Simulation summary

GdTe2 [P4/nmm], +2% uniaxial strain along [001], other dimensions held; HSE; calculated E_gap 0.00 eV
MnP-type molybdenum monoarsenide, under uniaxial strain of +1.5% in the [010] direction; HSE; calculated E_gap 0.00 eV